hybrid DFT (HSE06) gives PdCo$_8$ [I4/mmm] (+1% (001) biaxial strain) (remark: doubtful: it relaxed to a cell whose proportions differ from the given one's by over 8%) a calculated E$_{gap}$ of 0.00 eV.

hybrid DFT (HSE06) predicts that cesium magnesium triiodide [P6$_3$/mmc] has a calculated E$_{gap}$ of 4.17 eV. Experiment gives it a band gap of 4.8 eV (CsNiCl3 type, approximate value).